{"formula": "ordered BaIn3.5Al0.5", "sg": "P-4m2", "case": "neutral hydrogen interstitial defect (H_i), 40-atom cell, μi = μi(pure element)", "xc": "optB88-vdW", "remark": "doubtful: it includes the strain energy of another functional's geometry", "formation energy E_f [eV]": 0.27}
{"formula": "(101)-oriented Zr5Ti4Ir4 surface", "sg": "I4/m", "case": "11.9 Å thick film", "xc": "HSE06", "N(E) within ~0.2 eV of EF [states/eV per atom]": 0.658}
{"formula": "Zr6NO", "sg": "R-3", "case": "sulfur on the nitrogen site (S_N), 1 of 4 replaced", "xc": "r²SCAN+SOC", "energy of substitution [eV]": 0.87}
{"formula": "(11-20)-oriented Ca3N2 surface", "sg": "P-3m1", "case": "9.6 Å thick film", "xc": "r²SCAN+rVV10", "E_surf [J/m^2]": 1.20}
{"formula": "(100)-oriented Ta5Pt surface", "sg": "C2/m", "case": "14.4 Å thick film", "xc": "HISS", "N(E) within ~0.2 eV of EF [states/eV per atom]": 0.611}
{"formula": "MnAt2", "sg": "C2/m", "case": "neutral vacant astatine site (Va_At), 36-atom supercell, Mn-rich conditions", "xc": "rVV10", "formation energy E_f [eV]": 1.80}
{"formula": "ZrPdHg2", "sg": "P4/mmm", "xc": "HSE06", "remark": "doubtful: it includes the strain energy of another functional's geometry", "ZrHg–PdHg mixing energy (P4/mmm endmembers as reference) [meV atom⁻¹]": 64.94}
{"formula": "Ba2AgGa3", "sg": "Fmmm", "case": "rubidium on the barium site (Rb_Ba) (next to 2 Ag and 10 Ga), 1 of 8 replaced", "xc": "r²SCAN", "N(E) within ~0.4 eV of EF [states/eV per atom]": 0.643}
{"formula": "Nb2TiVS5O3", "sg": "Cm", "xc": "AM05", "magnetic moment [μB per atom]": 0.17}
{"formula": "(100)-oriented FeSb2O6 surface", "sg": "P42/mnm", "case": "9.4 Å thick film", "xc": "LDA", "remark": "doubtful", "DOS spin polarization near EF [%]": -67.02}
{"formula": "(001)-oriented Cs2HgF4 surface", "sg": "I4/mmm", "case": "21.4 Å thick film", "xc": "GGA-PBEsol", "IP [eV]": 5.01}
{"formula": "PuP", "sg": "Fm-3m", "case": "As substituting for P, 1 in 16", "xc": "GGA-PBEsol", "a-axis length [angstrom]": 5.586, "average nearest-neighbor distance at the 6-coordinate dopant site [angstrom]": 2.833, "relative change in volume per atom [%]": 0.695}
{"formula": "(100)-oriented TaW4 surface", "sg": "I4/m", "case": "10.7 Å thick film", "xc": "HSE06", "N(E) within ~0.2 eV of EF [states/eV per atom]": 0.571}
{"formula": "YAgSSe", "sg": "P21", "xc": "optPBE-vdW", "volume [A^3/atom]": 23.6}
{"formula": "PdAu4Ag3", "case": "film with its surfaces parallel to the (100) planes, ~10 Å thick ({110} of the parent tetragonal lattice), outermost Ag replaced by Cd", "xc": "HISS", "work function [eV]": 4.50}
{"formula": "KSb4F13", "sg": "I-4", "case": "neutral Sb vacancy, 36-atom cell", "xc": "GGA-PBEsol", "total spin moment ms of the cell [Bohr magnetons]": 1, "maximum local spin moment [Bohr magnetons]": 0.174}
{"formula": "Nb2MoSi2", "sg": "P4/mbm", "case": "Cr substituting for Mo, 1 in 6", "xc": "HSE06", "energy of substitution [eV]": 0.46}
{"formula": "BaMgSiS4", "sg": "P21/m", "case": "neutral sulfur interstitial (S_i), 28-atom cell, μi = μi(pure element)", "xc": "HSE06", "formation energy E_f [eV]": 0.40}
{"formula": "ordered ZnSe0.5Te0.125S0.375", "sg": "R3m", "xc": "r²SCAN", "mh* (harmonic average over directions) [m_0]": 0.318, "Zn2SeTe–Zn2SeS mixing energy (R3m endmembers as reference) [meV atom⁻¹]": 14.25}
{"formula": "Pd3AuSn2Sb6", "sg": "R-3", "xc": "PET-OMAD-S (machine-learned potential)", "Hill-averaged shear modulus GH [GPa]": 26.50, "isotropic Young's modulus in the Voigt–Reuss–Hill (VRH) scheme [GPa]": 72.16, "c11 [GPa]": 119.0, "c12 [GPa]": 69.56, "c13 [GPa]": 69.31, "c33 [GPa]": 126.9}
{"formula": "Lu2MnSe4", "sg": "I41/amd", "case": "hafnium on the lutetium site (Hf_Lu), 1 of 8 replaced", "xc": "r²SCAN", "remark": "doubtful: it includes the strain energy of another functional's geometry", "energy of substitution [eV]": 2.08}
{"formula": "FeIr3Rh12", "sg": "P4/mmm", "case": "Ag substituting for Rh (site 1 of 5), 8.33% Ag", "xc": "vdW-DF", "N(E) within ~0.4 eV of EF [states/eV per atom]": 1.250, "DOS spin polarization near EF [%]": -1.58, "total spin moment ms of the cell [Bohr magnetons]": 3.762, "maximum local spin moment [Bohr magnetons]": 3.106}
{"formula": "(11-20)-oriented ordered Mg0.4Zn0.6S0.2Te0.8 surface", "sg": "R3m", "case": "4.3 Å thick film", "xc": "GGA-PBEsol", "IP [eV]": 5.56}
{"formula": "Ti2Ag", "sg": "I4/mmm", "xc": "LDA", "N(E) within ~0.2 eV of EF [states/eV per atom]": 0.760, "mean Fermi speed [10⁵ m/s]": 3.187}